| Crystal | Symmetry | Theory | Result |
|---|---|---|---|
| BaRh2Ge2 | I4/mmm | r2SCAN | NN Rh–Ge separation 2.43 Å; NN Ba–Ge separation 3.47 Å |
| ThIrBi | F-43m | r2SCAN+rVV10 | formation energy -0.8 eV/atom |
| RbFeIrAs2 | I-4m2 | HSE06 | calculated bandgap 0.0 eV |
| Zr2Ir3Sn2 | R3m | r2SCAN | calculated band gap in the semiconducting spin channel 0.67 eV |